| formula | space group | system | functional | result |
|---|---|---|---|---|
| Ga3BP4 | R3m | +2% uniaxial strain along [0001] | GFN1-xTB (tight binding) | V/N 20.2 Å^3/atom |
| TiTa2Mo intermetallic | Immm | - | r²SCAN | cell parameter a 3.247 Å; b 4.626 Å; c 9.117 Å; density ρ 12.26 g cm⁻³; mean nearest-neighbor separation 2.726 Å; average distance d_avg from Mo to the 8 nearest atoms 2.759 Å |
| NaCuHgSnS4 | I-4 | on the lattice of AgCuHgSnS4 | HSE | calculated E_gap 1.38 eV |
| rubidium potassium gold antimonide (RbKAuSb) | P2_1/m | - | HSE | calculated direct band gap 1.495 eV |